Calculated properties

sinoite (disilicon dinitride oxide), B–P complex (B_Si–P_Si), charge 0, C1 symmetry
functional: HSE06 at r2SCAN's lattice
phosphorus–oxygen bond distance in the defect center: 1.472 angstrom
average B–N bond length over 3 bonds to the defect B: 1.486 angstrom